Calculated properties

When the TS for the homogeneous vapor-phase exchange of ligands that converts WBr5 and TiCl4 into WBr4Cl and TiBrCl3 (doublet path, step 1 of 2) is calculated with ωB97X-D3(BJ), the titanium–bromine distance for the bond that the reaction forms is 3.50 Å and the Ti-Br Mayer bond order (bond formed by the reaction) is 0.06.